Relaxed structures from a DFT study of these cases:
- a Ga vacancy with added 3 H near the interface of Si3N4 on the polar faces of Al0.25Ga0.75N
- a Ga vacancy near the interface of Si3N4 on the polar faces of Al0.25Ga0.75N

They can include metastable forms and reference structures, such as a clean host or a free molecule. Learned potentials proposed many of the starting structures, and made any amorphous part.

A periodic cell (Al20Ga54H24N146Si50, charge +2, net moment 2 μB), relaxed in r2SCAN:
294
Lattice="11.4786 0 0 -0.4415 11.4701 0 -0.3003 -0.2072 23.7841" pbc="T T T"
H 7.261 10.325 0.016
N 10.195 1.203 0.47
N 0.04 6.631 0.539
N 9.173 4.408 0.677
N 6.987 1.982 0.775
N 3.83 2.717 0.833
N 0.749 3.522 0.835
N 6.087 5.028 0.766
N 2.124 8.899 0.831
N 10.559 9.68 0.815
N 4.301 11.085 0.774
N 1.634 0.418 0.948
N 8.3 7.369 0.915
N 5.238 8.043 0.897
N 3.095 5.802 0.963
N 7.464 10.426 1
Ga 8.738 2.497 1.233
Al 0.398 1.68 1.347
Ga 10.134 7.857 1.322
Al 9.246 10.968 1.302
Ga 6.533 0.281 1.417
Ga 3.361 0.895 1.432
Ga 5.687 3.188 1.393
Ga 10.947 4.869 1.393
Ga 7.834 5.569 1.438
Al 4.772 6.273 1.444
Ga 1.781 7.057 1.366
Al 0.836 10.185 1.403
Ga 2.57 4.082 1.456
Ga 6.982 8.634 1.526
Ga 3.901 9.333 1.483
N 8.786 2.51 3.245
N 9.224 10.932 3.228
N 0.355 1.75 3.264
N 10.962 4.835 3.305
N 10.099 7.835 3.289
N 0.857 10.071 3.319
N 6.521 0.205 3.366
N 3.487 0.952 3.379
N 5.658 3.315 3.352
N 2.574 4.053 3.401
N 7.819 5.537 3.361
N 4.819 6.324 3.364
N 1.738 7.106 3.36
N 6.94 8.609 3.437
N 3.895 9.318 3.411
Ga 1.682 0.444 3.903
Ga 10.093 1.241 3.926
Ga 6.994 2.01 3.923
Ga 9.198 4.279 3.939
Al 3.042 5.822 3.919
Ga 8.318 7.334 3.95
Ga 10.542 9.643 3.911
Ga 7.445 10.429 3.948
Ga 3.902 2.748 3.981
Ga 0.802 3.51 3.957
Al 6.082 5.048 3.963
Ga -0.03 6.595 3.968
Al 5.211 8.075 4.002
Al 2.14 8.85 3.979
Ga 4.34 11.14 4.024
N 2.998 5.834 5.848
N 1.692 0.452 5.884
N 10.095 1.221 5.885
N 6.985 1.951 5.901
N 3.892 2.742 5.928
N 0.777 3.527 5.916
N 9.25 4.29 5.895
N 6.098 5.032 5.852
N -0.022 6.536 5.923
N 8.317 7.344 5.889
N 5.188 8.12 5.887
N 2.166 8.84 5.886
N 10.532 9.634 5.889
N 7.414 10.448 5.908
N 4.364 11.122 5.982
Ga 10.103 7.832 6.444
Al 6.54 0.208 6.52
Ga 0.383 1.724 6.548
Ga 8.757 2.492 6.502
Ga 5.665 3.25 6.525
Ga 2.568 4.041 6.515
Al 10.983 4.781 6.505
Ga 7.864 5.54 6.476
Ga 4.773 6.311 6.508
Al 1.724 7.085 6.478
Ga 6.972 8.637 6.484
Al 3.895 9.358 6.513
Ga 0.839 10.134 6.496
Ga 9.2 10.911 6.487
Ga 3.452 0.958 6.553
N 6.525 0.214 8.433
N 10.995 4.758 8.41
N 7.81 5.525 8.42
N 1.732 7.089 8.379
N 10.058 7.723 8.385
N 6.942 8.622 8.44
N 3.932 9.323 8.411
N 3.424 1 8.526
N 0.414 1.681 8.534
N 8.753 2.499 8.453
N 5.627 3.274 8.492
N 2.61 3.997 8.486
N 4.826 6.307 8.477
N 0.963 10.207 8.485
N 9.118 10.987 8.451
H 10.268 8.638 8.768
H 0.068 9.924 8.872
H 9.788 10.345 8.86
Ga 9.194 4.304 9.02
Al 6.097 5.016 9.045
Ga -0.004 6.539 9.015
Ga 8.252 7.313 8.999
Al 5.221 8.081 9.022
Ga 10.086 1.27 9.128
Ga 6.977 1.995 9.087
Al 3.901 2.751 9.097
Ga 0.846 3.499 9.128
Ga 3.029 5.799 9.087
Ga 2.199 8.826 9.13
Ga 7.375 10.402 9.1
Ga 4.305 11.133 9.063
Al 1.736 0.48 9.187
N 9.198 4.318 10.948
N 6.133 5.003 10.947
N -0.009 6.648 10.934
N 8.346 7.39 10.902
N 5.215 8.085 10.914
N 3.905 2.761 11.007
N 2.967 5.837 11.049
N 4.267 11.047 11.01
N 1.682 0.443 11.106
N 10.067 1.29 11.069
N 7.041 1.983 11.065
N 0.821 3.492 11.139
N 2.179 8.813 11.097
N 7.443 10.417 11.058
Ga 10.969 4.865 11.525
Ga 6.465 0.172 11.594
Al 8.784 2.587 11.584
Ga 5.675 3.23 11.623
Ga 7.867 5.623 11.577
Ga 4.79 6.274 11.555
Ga 10.097 7.879 11.561
Ga 6.985 8.603 11.56
Al 3.938 9.267 11.612
Ga 3.482 0.963 11.717
Al 0.351 1.702 11.671
Al 1.676 7.077 11.68
N 10.558 9.776 11.673
Ga 2.61 4.047 11.766
Ga 9.096 11.067 11.865
Ga 0.996 10.135 11.971
H 0.229 1.522 13.249
H 3.694 1.122 13.293
N 6.111 0.029 13.429
N 8.936 2.961 13.392
N 10.794 5.217 13.449
N 6.977 8.293 13.445
N 8.082 5.793 13.496
N 5.005 6.116 13.461
N 9.992 7.802 13.463
N 1.41 7.154 13.557
N 4.069 8.695 13.562
N 5.584 3.148 13.746
N 2.982 4.257 13.686
N 9.027 0.019 13.836
H 6.565 3.391 13.941
H -0.021 4.545 13.872
Si 9.15 4.58 13.941
N 1.62 9.839 13.859
Si 8.384 7.437 14.012
H 4.27 9.631 13.956
Si -0.198 6.845 14.124
Si 5.492 7.633 14.052
Si 4.6 4.663 14.237
H 0.451 2.675 14.299
Si 2.406 8.345 14.341
H 9.334 10.996 14.384
Si 5.636 1.357 14.457
Si 6.964 11.2 14.504
Si 8.843 1.747 14.585
N 0.544 3.422 15.002
Si 0.909 10.614 15.134
N 7.269 1.403 15.167
Si 2.144 3.95 15.158
N 1.533 0.823 15.376
N 10.68 10.661 15.538
N 9.199 4.339 15.607
N 3.334 2.796 15.744
N 8.473 7.887 15.708
N 4.663 0.508 15.766
N 10.104 1.857 15.776
N 5.696 7.666 15.76
N 6.583 10.19 15.795
N -0.383 6.813 15.867
Si 10.612 3.479 16.041
N 4.73 4.856 15.96
N 2.817 8.049 16.022
Si -0.099 0.821 16.145
Si 3.031 1.192 16.132
H 9.031 5.128 16.218
N 1.952 5.295 16.257
Si 7.039 8.605 16.306
Si 9.805 7.606 16.757
Si 4.383 7.95 16.762
N 1.29 10.036 16.765
Si 5.273 10.888 16.791
H 6.445 2.092 16.941
Si 4.569 3.378 16.866
Si 0.492 5.778 17.02
Si 3.449 5.428 17.065
Si -0.363 10.213 17.166
N 4.244 9.601 17.382
N 11.081 4.231 17.474
Si 2.512 9.178 17.471
N 5.708 2.383 17.589
H 6.816 6.054 17.69
N 2.602 1.375 17.78
N 10.299 8.932 17.8
N -0.134 0.334 17.867
N 9.402 6.448 17.942
N 6.855 0.138 18.036
N 3.491 4.02 18.049
N 4.07 6.722 17.964
N 7.086 8.78 18.014
H 1.972 0.666 18.135
N 0.605 6.768 18.448
H 8.738 2.156 18.531
Si 7.93 6.003 18.651
Si 7.375 10.374 18.743
Si 2.671 2.744 18.804
Si 10.065 3.899 18.918
Si 5.919 1.287 19.027
N 9.65 2.22 18.976
N 8.36 4.44 19.198
Si 10.567 6.527 19.235
N 2.114 8.858 19.196
Si 10.363 0.699 19.284
N 8.981 10.687 19.36
Si 10.11 9.31 19.507
Si 6.506 8.138 19.583
Si 4.281 6.296 19.692
N 4.982 -0.053 19.812
N 1.3 3.039 19.824
Si 1.607 7.281 19.804
N 10.937 4.992 19.937
N 3.825 2.312 19.968
N 5.424 4.912 20.013
N 2.568 5.869 20.126
N 7.5 6.87 20.104
N 4.897 7.938 20.135
N 6.406 2.489 20.237
N 9.898 7.784 20.178
N 6.643 9.767 20.178
N 2.144 0.334 20.349
Si 7.117 4.057 20.299
Si 1.72 10.078 20.436
Si 1.13 4.665 20.476
N -0.025 9.899 20.456
Si 3.775 0.75 20.65
Si 4.9 3.381 20.619
Si 4.784 9.748 20.665
Si 1.126 1.602 20.91
N 10.989 0.944 20.998
H -0.385 10.711 20.975
Si 8.694 7.383 21.332
N 0.706 7.376 21.417
H 0.17 8.245 21.381
N 3.137 9.893 21.531
Si 7.262 10.106 21.779
N 8.365 0.295 22.01
N 7.347 4.334 22.035
N 0.781 4.837 22.189
N 9.548 6.036 22.217
N 8.206 8.757 22.182
H 7.561 0.841 22.343
N 4.072 0.954 22.327
N 4.503 3.66 22.269
N 5.531 10.159 22.265
Si 9.804 1.264 22.374
N 1.667 2.301 22.394
N 10.109 3.044 22.374
H 5.467 6.149 22.394
Si -0.164 6.248 22.503
Si 8.958 4.411 22.688
Si 5.764 4.759 22.799
Si 4.049 10.839 22.811
Si 3.421 2.42 22.897
Si 0.368 3.355 22.895
H 1.898 8.674 23.593
H 10.204 9.449 23.574
H 7.943 7.317 23.687
H 4.967 7.893 23.66

A periodic cell (Al20Ga54H24N146Si50, charge +2, net moment 2 μB), relaxed in r2SCAN:
294
Lattice="11.4786 0 0 -0.4415 11.4701 0 -0.3003 -0.2072 23.7841" pbc="T T T"
H 7.243 10.333 0.007
N 10.192 1.206 0.465
N 0.036 6.631 0.534
N 9.174 4.408 0.673
N 6.985 1.986 0.764
N 3.829 2.72 0.825
N 0.745 3.521 0.832
N 6.087 5.029 0.757
N 2.125 8.904 0.817
N 10.558 9.683 0.801
N 4.301 11.086 0.767
N 1.633 0.423 0.927
N 8.293 7.369 0.9
N 5.236 8.046 0.878
N 3.077 5.798 1.044
N 7.458 10.43 0.989
Ga 8.735 2.497 1.237
Al 0.391 1.67 1.346
Ga 10.12 7.867 1.319
Al 9.241 10.97 1.296
Ga 6.533 0.287 1.418
Ga 3.356 0.886 1.429
Ga 5.692 3.186 1.398
Ga 10.938 4.868 1.401
Ga 7.844 5.571 1.441
Ga 1.716 7.108 1.392
Al 0.829 10.197 1.396
Ga 2.54 4.004 1.48
Al 4.838 6.289 1.452
Ga 6.988 8.641 1.523
Ga 3.903 9.342 1.481
N 8.784 2.516 3.241
N 9.221 10.935 3.214
N 0.356 1.757 3.257
N 5.657 3.319 3.349
N 10.959 4.841 3.305
N 4.8 6.32 3.347
N 1.745 7.097 3.348
N 10.1 7.837 3.272
N 0.861 10.07 3.304
N 6.519 0.21 3.36
N 3.486 0.957 3.371
N 2.574 4.068 3.397
N 7.816 5.545 3.357
N 6.937 8.607 3.425
N 3.896 9.32 3.401
Ga 1.679 0.445 3.907
Ga 10.091 1.242 3.926
Ga 6.997 2.01 3.932
Ga 10.54 9.644 3.915
Ga 7.443 10.43 3.949
Ga 3.909 2.745 3.992
Ga 0.786 3.514 3.973
Ga 9.193 4.284 3.954
Al 6.087 5.047 3.973
Al 3.036 5.824 3.966
Ga -0.049 6.603 3.991
Ga 8.326 7.342 3.969
Al 5.212 8.085 4.006
Al 2.142 8.858 3.982
Ga 4.34 11.145 4.027
N 1.692 0.459 5.876
N 10.093 1.23 5.876
N 6.984 1.956 5.9
N 3.891 2.747 5.928
N 0.774 3.536 5.919
N 9.25 4.299 5.899
N 6.1 5.041 5.852
N 2.996 5.836 5.862
N -0.02 6.552 5.921
N 8.326 7.358 5.889
N 5.188 8.118 5.881
N 2.17 8.836 5.875
N 10.534 9.649 5.864
N 7.405 10.449 5.895
N 4.361 11.122 5.977
Al 6.54 0.208 6.523
Ga 8.761 2.498 6.512
Ga 5.669 3.258 6.534
Ga 2.564 4.04 6.534
Al 10.982 4.804 6.527
Ga 7.873 5.563 6.501
Ga 4.776 6.315 6.528
Al 1.714 7.09 6.501
Ga 6.979 8.635 6.498
Al 3.895 9.355 6.518
Ga 0.836 10.135 6.49
Ga 9.197 10.913 6.479
Ga 3.448 0.956 6.559
Ga 0.378 1.726 6.553
Ga 10.106 7.865 6.559
N 6.522 0.213 8.431
N 11 4.774 8.421
N 7.814 5.539 8.433
N 1.729 7.084 8.39
N 10.095 7.874 8.439
N 6.943 8.614 8.444
N 3.936 9.317 8.411
N 9.124 10.95 8.433
N 3.412 0.987 8.527
N 0.413 1.678 8.531
N 8.763 2.484 8.457
N 5.626 3.274 8.494
N 2.608 3.99 8.493
N 4.82 6.302 8.485
N 0.939 10.182 8.469
H 0.047 9.739 8.711
H 9.717 10.159 8.697
Ga 9.2 4.312 9.016
Al 6.109 5.025 9.049
Ga -0.076 6.638 9.013
Ga 8.362 7.368 8.995
Al 5.233 8.075 9.028
Ga 10.092 1.226 9.121
Ga 6.983 1.991 9.084
Al 3.898 2.742 9.096
Ga 0.83 3.508 9.126
Ga 3.013 5.8 9.091
Ga 2.192 8.821 9.121
Ga 7.381 10.391 9.087
Ga 4.305 11.125 9.061
Al 1.714 0.451 9.179
H 10.654 10.006 10.482
N 9.197 4.312 10.947
N 8.349 7.385 10.919
N 5.215 8.077 10.92
N 3.908 2.754 11.008
N 6.131 4.999 10.951
N -0.013 6.649 10.95
N 4.266 11.041 11.008
N 1.687 0.44 11.105
N 10.067 1.286 11.066
N 7.041 1.976 11.063
N 0.819 3.487 11.141
N 2.967 5.828 11.059
N 2.183 8.805 11.096
N 7.438 10.411 11.054
Ga 10.965 4.874 11.514
N 10.57 9.802 11.481
Ga 6.465 0.164 11.585
Al 8.787 2.585 11.574
Ga 5.681 3.227 11.611
Ga 7.871 5.626 11.571
Ga 4.792 6.268 11.552
Ga 10.098 7.895 11.586
Ga 6.992 8.59 11.559
Al 3.939 9.258 11.608
Ga 3.483 0.956 11.709
Al 0.35 1.7 11.665
Ga 2.608 4.036 11.738
Al 1.666 7.068 11.677
Ga 9.083 11.069 11.854
Ga 1.008 10.129 11.959
H 0.231 1.525 13.248
H 3.708 1.117 13.287
N 6.116 0.016 13.423
N 8.933 2.944 13.388
N 10.783 5.2 13.448
N 8.058 5.768 13.5
N 4.991 6.111 13.467
N 9.991 7.804 13.493
N 6.979 8.282 13.452
N 1.409 7.126 13.564
N 4.062 8.687 13.565
N 3 4.248 13.701
N 9.036 -0.002 13.83
N 5.595 3.14 13.751
H 6.581 3.378 13.927
H -0.032 4.528 13.858
Si 9.139 4.567 13.933
N 1.597 9.817 13.852
Si 8.396 7.413 14.008
H 4.259 9.623 13.959
Si -0.221 6.835 14.119
Si 5.493 7.632 14.052
H 0.456 2.674 14.302
Si 4.637 4.655 14.251
Si 2.397 8.326 14.337
Si 5.647 1.344 14.449
H 9.34 10.975 14.383
Si 6.969 11.18 14.496
Si 8.848 1.732 14.578
N 0.546 3.416 15.012
Si 0.904 10.604 15.129
N 7.276 1.383 15.165
Si 2.136 3.954 15.18
N 1.536 0.813 15.368
N 10.678 10.658 15.539
N 9.194 4.328 15.606
N 3.336 2.798 15.722
N 8.467 7.862 15.716
N 4.667 0.507 15.76
N 10.106 1.851 15.775
N 5.692 7.658 15.762
N 6.587 10.179 15.794
N -0.38 6.801 15.874
Si 10.607 3.477 16.042
N 4.746 4.85 15.97
N 2.814 8.044 16.026
Si -0.095 0.818 16.14
Si 3.034 1.188 16.117
H 9.022 5.123 16.207
N 1.961 5.295 16.267
Si 7.041 8.591 16.303
Si 9.807 7.594 16.755
Si 4.382 7.949 16.76
N 1.288 10.033 16.763
Si 5.277 10.883 16.784
H 6.446 2.081 16.934
Si 4.574 3.372 16.864
Si 0.492 5.778 17.022
Si 3.462 5.424 17.071
Si -0.364 10.208 17.163
N 4.244 9.6 17.38
N 11.082 4.227 17.477
Si 2.512 9.176 17.465
N 5.711 2.374 17.586
H 6.822 6.049 17.694
N 2.606 1.38 17.767
N 10.302 8.925 17.8
N -0.129 0.331 17.866
N 6.861 0.133 18.033
N 3.498 4.013 18.046
N 9.409 6.443 17.951
N 4.076 6.72 17.967
N 7.086 8.774 18.014
H 1.969 0.673 18.113
H 8.756 2.153 18.503
N 0.611 6.761 18.456
Si 7.936 6.001 18.653
Si 7.379 10.368 18.738
Si 2.674 2.742 18.797
Si 10.072 3.896 18.92
Si 5.928 1.28 19.023
N 9.653 2.217 18.98
N 8.366 4.437 19.203
Si 10.572 6.525 19.239
N 2.119 8.857 19.196
Si 10.366 0.695 19.28
N 8.985 10.682 19.36
Si 10.115 9.306 19.504
Si 6.51 8.136 19.581
Si 4.289 6.297 19.692
N 4.987 -0.054 19.81
N 1.304 3.039 19.821
Si 1.614 7.281 19.803
N 10.944 4.989 19.947
N 3.821 2.313 19.971
N 5.43 4.913 20.019
N 2.576 5.869 20.134
N 7.504 6.869 20.107
N 4.902 7.937 20.139
N 6.405 2.487 20.236
N 9.908 7.782 20.184
N 6.647 9.766 20.176
N 2.147 0.334 20.346
Si 7.12 4.052 20.295
Si 1.723 10.078 20.432
Si 1.142 4.666 20.473
N -0.02 9.898 20.456
Si 3.779 0.75 20.644
Si 4.899 3.381 20.613
Si 4.789 9.747 20.661
Si 1.13 1.602 20.904
N 10.992 0.945 20.996
H -0.381 10.708 20.976
Si 8.697 7.385 21.328
N 0.717 7.38 21.425
H 0.18 8.248 21.385
N 3.14 9.892 21.529
Si 7.267 10.106 21.774
N 8.369 0.296 22.007
N 7.353 4.329 22.034
N 0.802 4.844 22.2
N 9.552 6.035 22.216
N 8.21 8.757 22.181
H 7.565 0.84 22.345
N 4.078 0.954 22.323
N 4.498 3.666 22.268
N 5.535 10.158 22.264
Si 9.808 1.262 22.369
N 1.67 2.304 22.39
N 10.118 3.048 22.372
H 5.471 6.147 22.394
Si -0.163 6.252 22.494
Si 8.963 4.412 22.686
Si 5.776 4.754 22.786
Si 4.052 10.838 22.804
Si 3.421 2.416 22.887
Si 0.369 3.353 22.888
H 4.978 7.91 23.642
H 1.893 8.678 23.579
H 10.199 9.452 23.56
H 7.936 7.32 23.673

A periodic cell (Al20Ga54H24N146Si50, charge +2, net moment 2 μB), relaxed in r2SCAN:
294
Lattice="11.4786 0 0 -0.4415 11.4701 0 -0.3003 -0.2072 23.7841" pbc="T T T"
H 7.309 10.348 0.02
N 10.197 1.197 0.476
N 0.04 6.628 0.539
N 9.172 4.403 0.67
N 6.986 1.981 0.769
N 3.829 2.713 0.829
N 0.751 3.517 0.83
N 6.084 5.025 0.759
N 2.119 8.899 0.846
N 10.56 9.676 0.838
N 4.301 11.082 0.771
N 3.101 5.8 0.932
N 8.303 7.364 0.915
N 5.236 8.041 0.889
N 1.635 0.406 0.966
N 7.474 10.43 1.012
Ga 8.736 2.497 1.224
Al 0.405 1.679 1.343
Ga 10.137 7.846 1.318
Al 9.252 10.97 1.318
Ga 6.53 0.282 1.409
Ga 3.363 0.894 1.429
Ga 5.685 3.187 1.386
Ga 2.578 4.095 1.447
Ga 10.948 4.86 1.383
Ga 7.829 5.561 1.428
Al 4.761 6.268 1.436
Ga 1.795 7.043 1.355
Al 0.836 10.181 1.423
Ga 6.977 8.632 1.508
Ga 3.902 9.331 1.481
N 8.782 2.51 3.238
N 0.357 1.755 3.259
N 5.658 3.312 3.347
N 10.96 4.828 3.294
N 7.816 5.528 3.349
N 10.095 7.824 3.304
N 9.231 10.921 3.263
N 6.519 0.207 3.359
N 3.49 0.951 3.377
N 2.576 4.051 3.397
N 4.822 6.324 3.36
N 1.741 7.105 3.356
N 6.935 8.608 3.42
N 3.893 9.318 3.409
N 0.837 10.065 3.363
Ga 1.684 0.458 3.896
Ga 10.099 1.259 3.916
Ga 6.993 2.01 3.92
Ga 9.198 4.28 3.936
Al 3.046 5.821 3.913
Ga 8.297 7.322 3.93
Ga 10.528 9.614 3.888
Ga 7.428 10.422 3.938
Ga 3.903 2.75 3.978
Ga 0.808 3.513 3.954
Al 6.079 5.046 3.958
Ga -0.016 6.578 3.951
Al 5.211 8.071 3.998
Al 2.146 8.839 3.982
Ga 4.339 11.14 4.023
N 6.091 5.027 5.847
N 3.003 5.837 5.844
N 1.712 0.482 5.873
N 10.103 1.275 5.865
N 6.99 1.953 5.9
N 3.9 2.75 5.925
N 0.791 3.522 5.914
N 9.254 4.308 5.894
N 0.007 6.497 5.893
N 8.282 7.327 5.856
N 5.197 8.12 5.883
N 2.183 8.837 5.884
N 7.396 10.448 5.888
N 10.548 9.695 6.026
N 4.364 11.124 5.981
Al 6.535 0.213 6.525
Ga 8.754 2.52 6.508
Ga 5.668 3.252 6.53
Ga 2.578 4.047 6.518
Al 11 4.756 6.52
Ga 7.84 5.527 6.493
Ga 4.774 6.312 6.513
Al 1.733 7.082 6.489
Ga 10.045 7.575 6.504
Ga 6.974 8.638 6.498
Al 3.913 9.355 6.519
Ga 0.945 10.182 6.505
Ga 9.127 11.022 6.477
Ga 3.47 0.975 6.559
Ga 0.395 1.734 6.559
H 10.398 9.384 7.014
N 6.531 0.212 8.435
N 11.006 4.78 8.416
N 7.814 5.544 8.427
N 1.732 7.092 8.381
N 10.081 7.825 8.356
N 6.946 8.619 8.441
N 3.935 9.322 8.413
N 9.049 11.073 8.398
N 3.426 0.998 8.529
N 0.428 1.695 8.536
N 8.764 2.505 8.455
N 5.634 3.277 8.494
N 2.618 3.999 8.487
N 4.825 6.308 8.478
N 0.952 10.209 8.479
H 0.027 9.84 8.718
Ga 9.206 4.33 9.021
Al 6.108 5.028 9.05
Ga -0.058 6.638 9.011
Ga 8.349 7.374 8.994
Al 5.231 8.078 9.027
Ga 10.112 1.263 9.141
Ga 6.986 1.994 9.088
Al 3.907 2.753 9.1
Ga 0.848 3.522 9.133
Ga 3.021 5.806 9.089
Ga 2.191 8.827 9.127
Ga 7.404 10.382 9.104
Ga 4.309 11.127 9.067
Al 1.731 0.475 9.192
H 10.619 10.01 10.455
N 9.199 4.323 10.946
N 6.133 5.006 10.95
N -0.016 6.663 10.94
N 8.355 7.395 10.91
N 5.217 8.084 10.918
N 3.912 2.764 11.01
N 4.268 11.047 11.011
N 1.692 0.455 11.111
N 10.073 1.302 11.075
N 7.045 1.982 11.063
N 0.823 3.5 11.143
N 2.967 5.837 11.055
N 2.184 8.813 11.095
N 7.442 10.415 11.06
Ga 10.967 4.884 11.517
N 10.567 9.811 11.458
Ga 6.467 0.17 11.587
Al 8.788 2.596 11.578
Ga 5.684 3.234 11.618
Ga 7.872 5.635 11.572
Ga 4.791 6.274 11.554
Ga 10.098 7.907 11.593
Ga 6.992 8.595 11.563
Al 3.941 9.264 11.612
Ga 3.489 0.966 11.716
Al 0.356 1.713 11.676
Al 1.666 7.076 11.678
Ga 2.613 4.046 11.752
Ga 9.086 11.078 11.857
Ga 1.005 10.138 11.953
H 3.712 1.125 13.293
H 0.236 1.528 13.254
N 6.117 0.019 13.423
N 8.933 2.952 13.388
N 10.782 5.21 13.446
N 6.977 8.285 13.45
N 8.06 5.777 13.495
N 4.991 6.114 13.465
N 9.99 7.814 13.492
N 1.404 7.135 13.559
N 4.06 8.692 13.562
N 2.996 4.244 13.7
N 9.036 0.003 13.827
N 5.594 3.144 13.752
N 1.593 9.824 13.845
H 6.577 3.385 13.937
H -0.032 4.538 13.859
Si 9.138 4.575 13.934
Si 8.394 7.421 14.011
H 4.259 9.626 13.96
Si -0.222 6.843 14.121
Si 5.49 7.633 14.052
Si 4.625 4.659 14.248
H 0.453 2.678 14.297
Si 2.394 8.332 14.335
Si 5.648 1.347 14.45
H 9.341 10.982 14.384
Si 6.97 11.183 14.497
Si 8.847 1.737 14.578
N 0.541 3.422 15.004
Si 0.9 10.607 15.127
N 7.276 1.387 15.163
Si 2.131 3.96 15.172
N 1.534 0.815 15.368
N 10.674 10.662 15.536
N 9.191 4.332 15.604
N 3.324 2.802 15.738
N 8.463 7.866 15.715
N 4.665 0.51 15.757
N 10.106 1.854 15.771
N 5.688 7.661 15.76
N 6.584 10.181 15.793
N -0.386 6.804 15.871
Si 10.605 3.479 16.038
N 4.739 4.851 15.967
N 2.81 8.046 16.02
Si -0.098 0.82 16.142
Si 3.032 1.186 16.117
H 9.02 5.124 16.211
N 1.954 5.299 16.264
Si 7.037 8.593 16.305
Si 9.801 7.596 16.756
Si 4.377 7.95 16.759
N 1.283 10.031 16.758
Si 5.274 10.884 16.786
H 6.448 2.085 16.938
Si 4.576 3.376 16.868
Si 0.486 5.779 17.022
Si 3.453 5.426 17.07
Si -0.369 10.208 17.161
N 4.238 9.602 17.375
N 11.079 4.226 17.471
Si 2.506 9.176 17.466
N 5.708 2.374 17.585
H 6.814 6.052 17.691
N 2.602 1.376 17.766
N 10.294 8.927 17.797
N -0.132 0.332 17.864
N 9.4 6.443 17.947
N 6.854 0.132 18.033
N 3.491 4.012 18.043
N 4.07 6.721 17.964
N 7.079 8.774 18.014
H 1.951 0.676 18.105
H 8.737 2.151 18.527
N 0.601 6.765 18.451
Si 7.928 5.999 18.652
Si 7.373 10.368 18.741
Si 2.671 2.737 18.8
Si 10.061 3.896 18.914
Si 5.918 1.279 19.027
N 9.648 2.216 18.973
N 8.356 4.434 19.195
Si 10.564 6.523 19.238
N 2.113 8.855 19.193
Si 10.361 0.695 19.28
N 8.979 10.683 19.356
Si 10.108 9.305 19.504
Si 6.504 8.132 19.582
Si 4.28 6.292 19.693
N 4.982 -0.061 19.811
N 1.302 3.034 19.82
Si 1.606 7.277 19.803
N 10.932 4.986 19.936
N 3.829 2.303 19.96
N 5.421 4.906 20.009
N 2.566 5.864 20.122
N 7.497 6.865 20.106
N 4.895 7.934 20.136
N 6.407 2.483 20.234
N 9.896 7.781 20.18
N 6.643 9.762 20.178
N 2.142 0.33 20.341
Si 7.115 4.051 20.296
Si 1.718 10.074 20.431
Si 1.126 4.661 20.472
N -0.026 9.895 20.452
Si 3.774 0.744 20.646
Si 4.899 3.374 20.615
Si 4.782 9.742 20.664
Si 1.126 1.598 20.905
N 10.987 0.939 20.995
H -0.386 10.707 20.97
Si 8.692 7.379 21.331
N 0.706 7.373 21.417
H 0.168 8.239 21.379
N 3.134 9.89 21.528
Si 7.258 10.099 21.778
N 8.365 0.288 22.012
N 7.344 4.33 22.032
N 0.777 4.831 22.184
N 9.546 6.032 22.216
N 8.203 8.751 22.187
H 7.559 0.838 22.336
N 4.069 0.949 22.324
N 4.501 3.653 22.264
N 5.528 10.154 22.265
Si 9.804 1.258 22.37
N 1.665 2.294 22.391
N 10.107 3.036 22.373
H 5.465 6.146 22.387
Si -0.164 6.243 22.499
Si 8.956 4.406 22.682
Si 5.759 4.756 22.792
Si 4.047 10.835 22.807
Si 3.419 2.417 22.894
Si 0.368 3.35 22.891
H 1.883 8.689 23.607
H 10.212 9.454 23.597
H 7.953 7.312 23.686
H 4.955 7.889 23.651
